Calculated properties

Within hybrid DFT (HSE06), Ba3 Bi2 Ca3 H3 Sb1 (R32, no. 155) (at 8 GPa) is found to have a lowest optical phonon at the zone centre (negative if imaginary) of 48.38 cm⁻¹.

Within DFT (r2SCAN), Ag1 Mo3 (Cmmm, no. 65) is found to have an energy of formation of 0.27 eV per atom.

strontium zinc oxide (Cmcm, no. 63) was studied in DFT (r2SCAN), where its density equals 5.576 g/cm³, its mean distance to the nearest neighbour equals 2.119 Å, its lattice constant a equals 3.345 Å, its lattice constant b equals 11.39 Å, its lattice constant c equals 5.782 Å and its mean distance from the Sr site to its 6 nearest neighbours equals 2.589 Å.

Within DFT-PBEsol, As1 Li1 Sr1 (P63/mmc, no. 194) is found to have an energy of formation of -1.04 eV per atom.

Within MACE-MPA-0 (machine-learned potential), TiCrNiAl (F-43m) (-1.2% uniaxial strain along [001]) is found to have a lowest optical phonon at the zone centre (negative if imaginary) of 191.7 cm⁻¹.

Within hybrid DFT (HSE06), Ba3 Y1 (Cmmm, no. 65) is found to have a computed band gap of 0.00 eV.

Within DFT-PBEsol, germanium disulfide (P3121, no. 152) (-0.75% biaxial strain in the (0001) plane) is found to have a computed smallest direct gap of 1.802 eV.

Lu1 O7 Sc1 Si2 (C2, no. 5) was studied in MACE-MPA-0 (machine-learned potential), where its volume equals 12.3 Å³ per atom.

Within hybrid DFT (HSE06), TiNbCu6 (P4/mmm) is found to have a density of states within about 0.2 eV of the Fermi level of 0.448 states/eV per atom, a shear modulus (Hill average) of 45.25 GPa, a Young's modulus (Hill average) of 123.5 GPa, an elastic constant C11 of 239.2 GPa, an elastic constant C12 of 73.90 GPa and an elastic constant C13 of 140.5 GPa.

Within DFT-PBEsol, Al3 Nb1 Zn2 (P4/mmm, no. 123) is found to have a density of states within about 0.2 eV of the Fermi level of 0.337 states/eV per atom, a Drude plasma energy (mean over directions) of 6.011 eV, a Drude plasma energy (in the basal plane) of 6.157 eV, a Drude plasma energy (along c) of 5.708 eV, a resistivity times mean free path, ρλ (mean over directions) of 11.39 10⁻¹⁶ Ω m² and a resistivity times mean free path, ρλ (in the basal plane) of 10.69 10⁻¹⁶ Ω m².

Within DFT (r2SCAN), ordered Sc0.5In0.25Al0.25N (Pm, no. 6) (+0.5% biaxial strain in the (010) plane) is found to have an energy relative to the unstrained cell of 0.389 meV/atom and a mean in-plane stress, positive in tension of 1.103 GPa.

Within DFT (r2SCAN), Co2 Fe1 Pd1 (P4mm, no. 99) (remark: doubtful: it relaxed to a cell whose proportions differ from the given one's by over 8%) is found to have an elastic constant C12 of 97.18 GPa, an elastic constant C13 of 179.4 GPa, an elastic constant C33 of 236.9 GPa, an elastic constant C44 of 100.5 GPa, a largest spin moment on one atom of 3.195 μB and a Poisson's ratio (Hill average) of 0.341.